When Li4OCl2 [I4/mmm] is calculated with HSE06 hybrid DFT, the theoretical band gap is 6.74 eV.